Calculated properties

Crystal & Symmetry & Case & Functional & Remark & Result \\
\hline
Cl elimination from adsorbed RhCl3 to adsorbed RhCl2 on Si-terminated RhSi(011) (MnP-type, lattice axes b < a < c) carrying 20.2 Rh/nm² & - & supercell area of 1.58 nm² & harmonic transition-state theory on RPBE//rev-vdW-DF2 & an adsorbed state may be short-lived; it may split as it lands; the saddle is mainly another motion than the bond's breaking; may be too fast, as any rise to the separated fragments isn't counted & 200 °C forward rate constant, log10(k/s⁻¹) 10.2; 300 °C forward rate constant, log10(k/s⁻¹) 10.6; 400 °C forward rate constant, log10(k/s⁻¹) 10.9 \\
clean Pt(111) single-crystal surface & - & ordered monolayer of the phosphonic acid C8H19O3P (R-PO(OH)2 → RPO3* + H2, R = octyl), 5 molecules/nm², 1 per cell & optB88-vdW on rev-vdW-DF2 geometries & not checked against measurements; noisy by about 0.05 eV & WF of the uncoated surface 5.99 eV \\
N incorporated in place of trivalent C (bonded to three Si) near the interface between SiO2 and basal-plane 4H-SiC & - & d = 0.9 Å into 4H-SiC, interface 2: SiO2/C-face 4H-SiC(000-1) & r2SCAN & one site in one model; not checked against measurements & passivation reaction energy (negative if exothermic) exchanging atoms with N2 molecules and graphite (Fermi level at mid-gap of 4H-SiC) -3.21 eV \\
SiO2(101) (α-cristobalite, 4.9 single silanols/nm²) & - & band of the O-H stretch of weakly hydrogen-bonded OH bonded to Si (the higher in wavenumber of 2 such; 2 modes per cell) at the reacting site before the step O-SiMe3* + SiCl4 → O-SiCl3* + SiMe3Cl (earlier: SiMe3(NMe2) binds at O-H and loses NMe2 as HNMe2), 1.6 nm² surface cell & HSE06-D3(BJ) & - & avg. bond length (stretching bonds) 0.961 angstrom \\
amorphous In-Ga oxide (In:Ga = 2:1) & - & O atom (bonded to 4 In; to 3 In without the defect; 1.98 Å from the defect) at interstitial H (charge -1; as a hydroxyl; nearest metals Ga at 2.4 Å, In at 2.5 Å, In at 2.7 Å, In at 2.9 Å and In at 3.0 Å) & r2SCAN & such values missed their lab check; a learned potential made the glass; the structure isn't a minimum in HSE06; it may ionize in a larger cell; metals trap two of the electrons, and in HSE06 such forms are almost never as stable as charge +1 & ¹⁷O quadrupole coupling constant (C_Q) 3.37 MHz; quadrupolar asymmetry 0.54 \\
CH3NCH2* → CH2NCH2* + H* on the Al-terminated Ni2Al3(10-11) surface & - & - & r2SCAN+rVV10//rev-vdW-DF2 & the same calculation in rev-vdW-DF2 missed its lab check & activation energy from the adsorbed reactant 0.78 eV; apparent activation barrier, referenced to the gas-phase reactant -1.90 eV \\
tetragonal SrTiO3 & I4/mcm & Cd on Ti's site, net spin 1 μB at charge -1 and 0 μB at charge -2 & r2SCAN & one charge is never the lowest (negative U); one charge would lose its carrier to a band; depends on the cell's size; the host itself traps this carrier about as well; may include a distortion of the host itself; this method missed its lab check & ε(-/2-) − E_v -0.01 eV; E_c − ε(-/2-) 2.31 eV \\
a 6-atom In cluster on β-Si3N4(10-10) with 4.5 NH2 and 4.5 NH per nm² & - & lowest form found, unreacted with the surface & r2SCAN+rVV10 & this method missed its lab check & binding energy per atom relative to isolated adatoms (positive = bound) 0.99 eV; E_detach (one atom to an isolated adatom) 1.50 eV; binding energy per atom relative to free atoms (positive = bound) 1.88 eV; energy to split into supported clusters of 4 and 2 atoms 1.51 eV; energy to split into supported clusters of 3 and 3 atoms 1.90 eV \\
the reaction CH2CHCC* → CHCHCC* + H* on Rh(100) & - & - & harmonic transition-state theory on optB88-vdW//rev-vdW-DF2 & the same calculation in rev-vdW-DF2 missed its lab check on barriers & 200 °C forward rate constant, log10(k/s⁻¹) 9.1; 300 °C forward rate constant, log10(k/s⁻¹) 9.8; 400 °C forward rate constant, log10(k/s⁻¹) 10.3; log10 of the reverse rate constant in s⁻¹ at 300 °C, per site at unit coverages 8.5 \\
dissociation of adsorbed SiCl2CH2CHCH2 into adsorbed SiClCH2CHCH2 and Cl on Ni/Si-terminated NiSi(010) (b < a < c setting) & - & - & r2SCAN+rVV10//rev-vdW-DF2 & not checked against measurements & reaction energy E_rxn, non-interacting separate adsorbates -0.17 eV \\
indium gallium oxide (amorphous, 1 In per 2 Ga) & - & In atom (bonded to 5 O and 1 H; to 5 O without the defect; 1.86 Å from the defect) at interstitial H (charge -1; as H on metal; nearest metals In at 1.8 Å, In at 1.9 Å, Ga at 2.6 Å, Ga at 3.0 Å and Ga at 3.1 Å) & LAK on r2SCAN geometries & such values missed their lab check, which had only other elements; a learned potential made the glass; usually not the lowest form at this charge; includes a lasting rearrangement of the glass & quadrupole coupling constant C_Q of ¹¹⁵In 224 MHz \\
arsenic vacancy with F added, close to the interface between Al2O3 and Ga-terminated GaAs(001) & - & d = 1.7 Å into GaAs, measured from interface 1 (Al2O3 on the upper, cation-terminated (001) face of GaAs) & HSE06 & one site in one model; includes a wider rearrangement of the stack; its depth differs with its charge; not checked against measurements & detachment energy of fluorine as a free atom, with the charge state staying at -1 4.55 eV \\
baddeleyite-type HfO2 & - & (Sc(Hf) + F(O)) complex, lowest-energy configuration for each charge state & HSE06 & the supercell may bias an open shell's anisotropy; not checked against measurements & (+1/0) charge transition level above the VBM at -1.5% hydrostatic volume change 0.238 eV; (+1/0) charge transition level above the VBM at +1.5% hydrostatic volume change 0.256 eV; ε(+1/0) − E_VBM at -2% biaxial (001) strain 0.259 eV; ε(+1/0) − E_VBM at +2% biaxial (001) strain 0.281 eV; (+1/0) charge transition level above the VBM at -1% strain under uniaxial stress along [100] 0.253 eV; (+1/0) charge transition level above the VBM at +1% strain under uniaxial stress along [100] 0.232 eV \\
interstitial Si atom in the vicinity of the SiO2/Si3N4 interface & - & 1.8 Å into the amorphous SiO2 from interface 1, bonded to 1 N + 2 O + 1 Si at charge +2, bonded to 2 O + 2 Si at charge 0 & HSE06 & one site in one model; a metastable level; includes a wider rearrangement of the stack; the defect moves or rebonds away from this site; this method missed its lab check & Fermi level above the amorphous Si3N4 VBM at which charge states +1 and 0 have equal formation energy 1.34 eV; (+1/0) charge transition level below the CBM of amorphous Si3N4 3.10 eV; Fermi level above the amorphous SiO2 VBM at which charge states +1 and 0 have equal formation energy 3.75 eV; (+1/0) charge transition level below the CBM of amorphous SiO2 3.72 eV \\
wurtzite OZn & P6_3mc & Mo(Zn), charge +2, spin 1, about C3v symmetry, nucleus: Zn with 4 O at 1.92 to 2.13 Å, 3.05 Å from the atom with the most spin, mean of 3 alike & r2SCAN on HSE06 geometries & the isotropic part lacks core polarization & ⁶⁷Zn isotropic hyperfine interaction A_iso 12.4 MHz; ⁶⁷Zn dipolar hyperfine coupling T (A∥ = a_iso + 2T) 0.23 MHz \\
initially bare Ge(100), with buckled dimers (p(2×2)), then modified (added Br: 1.6 per nm²) & - & recoil ejection of Br from the surface, kick along the outward normal to the Br atom, which has 1 Br-Ge bond to the surface and is outermost, 1.28 nm² cell at 0 K, one trajectory after a recoil of 3.845 eV & r2SCAN molecular dynamics & - & rise in potential energy 17.36 fs into the simulation 0.66 eV; rise in potential energy 38.43 fs into the simulation 1.54 eV; rise in potential energy 64.27 fs into the simulation 2.26 eV; rise in potential energy 91.04 fs into the simulation 2.76 eV; rise in potential energy 133.04 fs into the simulation 3.04 eV \\
Si dangling bond (backed by one Ge, one O and one Si) with added F near the interface of SiO2 on Si0.5Ge0.5(001) strained to Si & - & 0.7 angstroms inside the Si0.5Ge0.5 from interface 2 & HSE06 & one site in one model; the site was built around H, so may be tight; a lower structure may be missing; not checked against measurements & energy gained by binding F, relative to interstitial F 8.4 Å into Si0.5Ge0.5, for E_F at the Si0.5Ge0.5 valence-band edge 2.63 eV; energy gained by moving F from an interstitial site 8.4 Å into Si0.5Ge0.5 to the bound site, E_F at the gap centre of Si0.5Ge0.5 3.09 eV; binding energy (bound if positive) versus interstitial F at a depth of 8.4 Å in Si0.5Ge0.5, Fermi energy at the CBM of Si0.5Ge0.5 2.72 eV \\
gas-phase reaction between SiF4 and GeH2 yielding the insertion product GeH2FSiF3 & - & - & ωB97X-D3(BJ) & - & Δ_rS(298 K, 1 bar) -127.0 J/(mol K); ΣZPE(products) − ΣZPE(reactants) 12.3 kJ/mol \\
wurtzite GaN & - & (Li(Ga) + B(Ga)) complex, net spin moment: 1 μB for charge +1, 0 μB for charge 0, metastable defect configuration for charge +1 & HSE06 & the same atoms are lower as another defect; from an extrapolated curve; such barriers missed their lab check, and real ones can be far lower & Marcus-theory energy barrier to electron capture, initial charge +1 2.00 eV; classical hole capture barrier at charge 0 from the configuration coordinate diagram 0.03 eV; E_b (Marcus), hole capture, q = 0 0.05 eV \\
AlNi & Pm-3m & random substitution of aluminum by vanadium, 2.8 defects per 100 total sites or 6% of Al sites, initial moments parallel, no phonons, isotropic average, spin-up and spin-down conductivities summed & r2SCAN + Kubo-Greenwood on PBEsol geometries & spin mixing could raise it; this functional tends to overestimate metals' moments & ρ_res 33.3 μΩ cm; specific residual resistivity of the defects ρ_0/c 12 μΩ cm per % of sites \\
indium zinc oxide (amorphous, 1 In per 2 Zn) & - & In atom (bonded to 6 O; 2.82 Å from the defect) at interstitial H (charge -1; as a hydroxyl; nearest metals Zn at 2.3 Å, Zn at 2.4 Å, In at 2.8 Å, Zn at 3.0 Å and In at 3.0 Å) & HSE06 on r2SCAN geometries & such values missed their lab check, which had only other elements; a learned potential made the glass; it may ionize in a larger cell; metals trap two of the electrons, and in HSE06 such forms are almost never as stable as charge +1 & quadrupole coupling constant C_Q of ¹¹⁵In 200 MHz \\
conversion of adsorbed N2O to adsorbed N2 plus adsorbed oxygen on Ru(0001) covered beforehand by 1.3 COD per nm² & - & 1.59 nm² cell, cod: 1,5-cyclooctadiene & r2SCAN+rVV10//rev-vdW-DF2 & not checked against measurements & reaction energy E_rxn, non-interacting separate adsorbates -2.79 eV \\
Y2O3 glass & - & one N2 molecule & rev-vdW-DF2 on r2SCAN+rVV10 geometries & not checked against measurements; a learned potential made the glass; in some cells the gas is partly an ion, which semilocal DFT favours, or a lower path may be missing, or one of the path's saddles is unconfirmed, so the barrier may be too low & median permeation activation energy E_P (5 cells, maximum along the most favorable pathway through the glass, measured from the free gas) 3.30 eV \\
SiH2I2(ads) → SiH2I(ads) + I(ads) on Si-terminated tetragonal WSi2(112), CH3-precovered at 4.8 nm⁻² & - & supercell area of 1.24 nm² & RPBE//rev-vdW-DF2 & the barrier may be too high, as the path starts above the reactants' lowest state; the surface itself rearranges; the layer rearranges into a higher form than its reference, and a lower one may exist & apparent activation barrier, referenced to the gas-phase reactant 2.42 eV \\
polar orthorhombic (Pca21) HfO2 with Sr on 6.25% of the cation sites and compensating vacancies on 3.12% of the O sites & - & clamped to the polar phase's (111) plane at +2% biaxial strain, in its own lowest orientation, one quasi-random Hf30Sr2O62 cell & r2SCAN & not checked against measurements; the best-oriented polar phase is strongly distorted & min(a_pc, b_pc, c_pc) 5.083 angstrom; middle pseudocubic lattice parameter 5.150 angstrom; length of the longest pseudocubic cell edge 5.271 angstrom \\
antipolar orthorhombic (Pbca) ZrO2 doped with 6.25 cat.% Ga, charge-compensated by oxygen vacancies on 1.56% of the O sites & - & in-plane lattice fixed to the polar phase's (001) plane at +2% biaxial strain, most stable orientation of this phase, one Zr30Ga2O63 special quasirandom structure & HSE06 on r2SCAN+rVV10 geometries & not checked against measurements & top of the occupied states relative to that of the polar orthorhombic Pca2_1 film, anion-aligned -0.01 eV; CBM relative to the polar Pca21 film's CBM, anion-aligned 0.13 eV \\
S-substituted BAs (F-43m, As-site dopant fraction 3.12%, dopant concentration 1.1×10²¹ cm⁻³) & - & periodically doped with neutral impurities, r2SCAN cell parameters from before doping, excluding SOC & LAK on r2SCAN geometries & not checked against measurements & calculated E_C − E_V of the undoped host 1.714 eV \\
Hf2Si2O5N2 glass & - & reaction Si-N + H2 → Si-H + H-N of one molecule with one Si-N bond, one 1.71 Å bond picked for low TS energy, with 2 O and 2 N on the attacked Si and 1 Si and 3 Hf on the leaving N, whose other bonds make 84°, 123° and 134° with the reacting bond & r2SCAN+rVV10 & this method missed its lab check on reaction energies; a learned potential made the glass; other bonds change too; the search is unsure in glasses with a metal; the attacked bond doesn't fully break & Gibbs free energy of reaction at 25 °C with each gas at 1 bar 1.64 eV; Gibbs free energy of reaction at 400 °C with each gas at 1 bar 2.15 eV; Gibbs free energy of reaction at 900 °C with each gas at 1 bar 2.85 eV \\
outdiffusion of nitrogen at the RuAl(100) surface with Al termination & - & 5.6 nitrogen adatoms per square nanometer (4 per cell), all left on the surface but the most weakly bound, which reaches its best buried site no deeper than 2.15 Å from its best site 2.15 to 4.3 Å down & rev-vdW-DF2 + harmonic transition-state theory & not checked against measurements & log₁₀(k/s⁻¹) at 200 °C -6.0; log₁₀(k/s⁻¹) at 300 °C -2.7; log₁₀(k/s⁻¹) at 400 °C -0.4 \\
Al3InP4 & P-43m & Cd(Al), alloy with an ordered atomic arrangement & DD-RSH-CAM & a charge may not be stable; this method missed its lab check on levels & emission linewidth at 300 K for electron capture by the 0 charge state 0.23 eV \\
NH3-assisted reaction of H2O with Si(SiH3)(OH)2-H (Si cluster model) that breaks the Si–H bond in aqueous solution & - & associative attack at 1 molar etchant, with 3 more water molecules included explicitly & ωB97M-V/C-PCM//B3LYP-D4 & this method missed its lab check & G_rel of the reactant complex (RC) at 25 °C, with the infinitely separated reactants set to zero 20.5 kJ/mol; ΔG at 25 °C from the separated reactants to the first transition state (Si–O bond formation with hydrogen transfer) 49.1 kJ/mol; ΔG_IM relative to the sum of the isolated reactants (adduct intermediate, T = 25 °C) 42.4 kJ/mol; relative Gibbs energy of TS2 (Si-H cleavage and H transfer, 25 °C, separated reactants = 0) 71.2 kJ/mol; Gibbs free energy of the product complex relative to the separated reactants at 25 °C -64.6 kJ/mol \\
gallium zinc oxide (amorphous, 5 Ga per 1 Zn) & - & Zn atom (bonded to 4 O; 3.86 Å from the defect) at an O vacancy holding two H (charge 0; as two H on metals; the missing O was bonded to 3 Ga; nearest metals Ga at 1.9 Å, Ga at 2.1 Å, Ga at 2.6 Å, Ga at 3.0 Å and Ga at 3.4 Å) & LAK on r2SCAN geometries & such values missed their lab check; a learned potential made the glass; the sign means little, as η is near 1 & C_Q (e²qQ/h) of ⁶⁷Zn -20.8 MHz \\